DFT results

Compound & Space group & Case & Functional & Remark & Result \\
\hline
self-trapped-hole peroxide state (q = +2) in a-In-Ga-Zn-O with In:Ga:Zn = 5:1:3 & - & on atoms within a few Å of an O site at the top of the valence band, originally bonded to Zn at 1.95 Å, Zn at 2.05 Å, In at 2.15 Å, In at 2.19 Å & HISS & a learned potential made the glass; not checked against measurements, and a related check on crystals missed; one site in one model & transition level ε(2+/0) measured down from the CBM 1.89 eV; transition level ε(2+/0) measured from the VBM 1.24 eV \\
H interstitial near the amorphous HfO2/amorphous Al2O3 interface & - & 4.5 Å inside a-HfO2 from interface 2, coordinated by 1 O (q = +1) or 2 Hf (q = -1) & TASK & one site in one model; not converged with the cell's size; the same calculation in HSE06 missed its lab check & (+1/-1) charge transition level above the VBM of amorphous HfO2 2.78 eV \\
amorphous indium gallium zinc oxide with an atomic ratio of In:Ga:Zn = 1:1:2 & - & O atom (neighbours Ga at 1.82 Å (which has 4 O), In at 2.09 Å (5 O), In at 2.13 Å (5 O); 2.74 Å from the defect) at an O vacancy (charge +2; the missing O was bonded to 1 In and 2 Ga; nearest metals In at 2.2 Å, Ga at 3.0 Å, Ga at 3.0 Å, Zn at 3.1 Å and Ga at 3.4 Å), broadening = 1 eV, energy calibrated to expt. ZnO peak & LAK with a full core hole on r²SCAN geometries & not checked against measurements; a learned potential made the glass & O K-edge absorption cross section at the 1st of 3 peaks 0.69 Mb; oxygen K-edge photoabsorption cross section at peak 2 of 3 0.85 Mb; O K-edge NEXAFS cross section at the 3rd of 3 maxima 0.75 Mb \\
indium(III) phosphide & F-43m & ordered Ga-for-In substitution (1 per 4 In sites), In3GaP4 (P-43m), uncharged cell, stretched in the [111] direction with all other strains free to relax & RPBE & - & tensile Cauchy stress σ at a strain of 13.1% 9.19 GPa; tensile Cauchy stress σ at a strain of 13.4% 9.18 GPa; tensile Cauchy stress σ at a strain of 13.8% 8.80 GPa; tensile Cauchy stress σ at a strain of 15% 7.87 GPa \\
aqueous cleavage of the Si-Si bond of SiF-Si across the dimer of a nine-atom cage cut from Si(100) and capped with H (a cluster model of silicon) by water & - & direct pathway with no adduct intermediate, in pure water, 3 extra water molecules treated explicitly & ωB97M-V/SMD//B3LYP-D4 & this method missed its lab check & Gibbs free energy of association of the separated reactants into the reactant complex at 25 °C 22.1 kJ mol⁻¹; free-energy barrier from the infinitely separated reactants to the first TS at 25 °C (Si–O bond formation, Si–Si bond rupture and H transfer) 81.9 kJ mol⁻¹; ΔG(separated reactants → intermediate) at 25 °C, with the bond cleaved and a new substituent on the central atom 57.8 kJ mol⁻¹; ΔG‡ of TS2 (2 H transfers) measured from the separated reactants at 25 °C 64.9 kJ mol⁻¹; Gibbs energy ΔG of the post-reactive complex relative to the reactants at infinite separation (25 °C) -78.5 kJ mol⁻¹ \\
non-crystalline SiO2 bearing 4.1 surface OH groups per nm² & - & reaction O-H* + WF6 → O-WF5* + HF (first ligand exchange), in-plane supercell area of 1.45 nm² & HSE06-D3(BJ)//r²SCAN+rVV10 with a ωB97M-V cluster correction & not checked against measurements; one patch of a glass that a learned potential made & reactant adsorption energy (negative if bound) -0.63 eV; reaction energy from separated reactants to separated products 0.06 eV; reaction energy from isolated reactants to adsorbed products (before desorption) -0.40 eV; ΔE_des (gaseous product) 0.47 eV \\
wurtzite AlN with In on 8.33% of the cation sites, with the dopants filling whole columns along c & - & stress-free, Al44In4N48 cell, single domain & HSE06 & not checked against measurements & piezoelectric coefficient e33 1.44 C/m²; piezoelectric coefficient e31 -0.60 C/m²; piezoelectric coefficient e15 -0.34 C/m²; piezoelectric stress constant e31,f of a clamped thin film -1.01 C/m² \\
TiP-type HfAs & - & r2SCAN lattice parameters and atomic positions & GGA-PBEsol & - & (ρ₀λ)_a, constant mean free path 25.1 ×10⁻¹⁶ Ω m²; ρλ along the c axis at constant λ 40.7 ×10⁻¹⁶ Ω m²; resistivity × mean free path (constant MFP, based on direction-averaged conductivity) 28.8 ×10⁻¹⁶ Ω m² \\
bare Cu(111) versus amorphous Al2O3 with 7.2 OH per nm² & - & initial uptake of Hf(NO3)4 with no inhibitor, precursor at 10 Pa & transition-state theory on optB88-vdW//r²SCAN+rVV10 (no better than guessing on published processes) & r2SCAN+rVV10 missed its lab check on sticking probabilities; first steps on ideal surfaces, not a film's selectivity; one patch of a glass that a learned potential made; the slab has a lower form; this approach missed its lab check on selectivity; uptake on Al2O3 may be too high; uptake on Cu(111) may be too high & log10 of the uptake selectivity for Cu(111) over Al2O3 (ratio of rates) at 150 °C 0.0; log10 of the uptake selectivity for Cu(111) over Al2O3 (ratio of rates) at 250 °C 0.0; log10 of the uptake selectivity for Cu(111) over Al2O3 (ratio of rates) at 350 °C 0.0 \\
dissociation of adsorbed HF into F* and H* on Ir(211) at a F precoverage of 14.6 nm⁻² & - & in-plane cell area 1.09 nm² & rev-vdW-DF2 & this method missed its lab check on clean surfaces' barriers; an adsorbed state may be short-lived; the layer has a lower arrangement that the search missed; the layer rearranges into a higher form than its reference, and a lower one may exist; only an estimate, as no saddle converged & E_a from the adsorbed reactant 1.52 eV \\
gas-phase dissociative ionization e⁻ + HfEtCl2 → HfCl2 + C2H5⁺ + 2 e⁻ & - & - & r²SCAN-D4//ωB97X-D3(BJ) & not checked against measurements & reaction threshold energy from thermochemistry at 0 K 11.23 eV \\
WF* on W(110) & - & - & rev-vdW-DF2 & - & shortest tungsten-tungsten bond from adsorbate to surface 2.52 Å; length of the W–F bond in the adsorbed state 1.89 Å \\
*MoO2I2 + *Zn → *MoO2I + *ZnI on Mo(110) & - & - & rev-vdW-DF2 & this method missed its lab check; the barrier may be too low, as DFT didn't follow the whole path & transition-state energy relative to the separately adsorbed reactants 1.14 eV \\
IrAl & Pm-3m & substitutional V on the Al sublattice at an anti-phase boundary on (110), 1/2[1-11] shift, after a sideways translation away from the ideal geometry & r²SCAN & not checked against measurements; the guest's magnetic state differs between sites & E_seg at the site nearest the fault plane, negative for binding -0.269 eV \\
single N-for-O substitution in an amorphous oxide with cation composition In:Ga:Zn = 2:1:1 & - & O site originally coordinated by two Zn at 1.99 and 2.02 Å and two In at 2.15 and 2.17 Å & r²SCAN & a learned potential made the glass; not checked against measurements, and a related check on crystals missed; a single hole may be bound too weakly; one site in one model; the holes would rather be in the valence band & effective correlation energy U 0.85 eV \\
hydroxylated monoclinic HfO2(-111) surface (2.3 terminal OH/nm², 2.3 bridging OH/nm²) & - & C atom (in C9H24HfN3O3; bonded to 3 H and N; one of 3 alike) of the adsorbed product of the step O-Hf(NEtMe)3* + O3 → O-Hf(NEtMe)2(NMeCHMe-OOOH)* (earlier: Hf(NEtMe)4 binds at O-H and loses NEtMe as HNEtMe), areal coverage of 0.76 per square nanometer & HSE06 ΔSCF on r²SCAN+rVV10 geometries & not checked against measurements; the product may have lower forms & C 1s core-level shift relative to C bonded to 3 H and one N in gas-phase Hf(NEtMe)4 0.08 eV \\
Si substituting for Cu at the (211) twin boundary in θ-CuAl2 & - & 1.36 solute atoms per nm² & r²SCAN & not checked against measurements; may include another fault beside the boundary & segregation energy at the most favorable site relative to the corresponding bulk CuAl2 site, negative if segregating -0.16 eV \\
WSi2 & I4/mmm & randomly placed interstitial C atoms, 12.2 per 100 lattice sites & GGA-PBEsol & the interstitials may not be on their most stable site; a cell changed shape, which a film might not allow & root mean square deviation (RMSD) of atomic positions from the lattice sites 0.27 Å; largest principal strain against the perfect crystal at equal volume (in any cell, uncertain by up to 2 points) 4.3 %; average number of silicon atoms coordinating an interstitial 3; average number of tungsten atoms coordinating an interstitial 1.9 \\
amorphous indium gallium zinc oxide with an atomic ratio of In:Ga:Zn = 1:3:6 & - & In atom (with a share of the trapped electrons; neighbours O at 2.05, 2.15, 2.21 and 2.24 Å; nearest metal Ga at 2.60 Å; 4.67 Å from the defect) at an O vacancy holding one H (charge -1; as H on metal; the missing O was bonded to 2 In, 1 Ga and 1 Zn; nearest metals In at 2.0 Å, Zn at 2.0 Å, Ga at 2.5 Å, In at 2.6 Å and Zn at 3.1 Å) & r²SCAN & a learned potential made the glass; the structure isn't a minimum in HSE06; metals trap two of the electrons, and in HSE06 such forms are almost never as stable as charge +1; includes a lasting rearrangement of the glass & increase in s-electron count within the atomic sphere relative to the same atom without the defect 0.09 \\
180° wall between polar domains on the (11-20) plane of wurtzite Al0.583Mg0.208Ti0.208N & - & armchair IDB, one random alloy configuration, 240 sites & r²SCAN+rVV10 & - & single-domain lattice constant a 3.208 Å; single-domain lattice constant c 5.003 Å \\
C-decorated Σ13 [001](320) symmetrical tilt boundary in fcc copper & - & interstitial occupancy, solute areal density of 4.34×10¹⁴ cm⁻² & r²SCAN & - & min. C-Cu interatomic distance, d_min 1.79 Å; QTAIM (Bader) atomic charge of the C solute -1.04 e; expansion normal to the boundary relative to the clean boundary 0.13 Å \\
MgO & Fm-3m & P on O's site, charge +2, spin 1/2, about C2 symmetry, nucleus: Mg with 5 O at 1.93 to 2.18 Å and 1 P at 2.41 Å, 2.41 Å from the atom with the most spin, mean of 2 alike & PBEsol on HSE06 geometries & this charge is never the stable one & C_Q(²⁵Mg) -4.51 MHz; spin-up minus spin-down electron count in the atom's Voronoi cell 0.062 electrons \\
bare α-Al2O3(0001) & - & ordered monolayer of the phosphonic acid C11H25O4P (R-PO(OH)2 → RPO3H* + H*, R = 11-hydroxyundecyl, H* on a surface anion), 2.56 molecules per nm², 1 per cell & rev-vdW-DF2 & this kind of calculation missed its lab check; such tilts were far too large; protons moved, so the layer isn't quite the equation's product; includes a rearrangement of the surface & tilt angle of the tails relative to the surface normal 64 deg \\
RuCp2 adsorbed on AlN(0001), with NH2 on three in four of the top Al atoms and NH3 on the rest & - & adsorbed without dissociation, 1.00/nm² & r²SCAN+rVV10 & the slab has an unscreened polarization field & surface deformation energy 0.01 eV; molecular deformation energy on adsorption 0.00 eV; interaction energy between the deformed adsorbate and the deformed surface -0.52 eV; ΔE_c,nl on adsorption (nonlocal dispersion term) -0.39 eV \\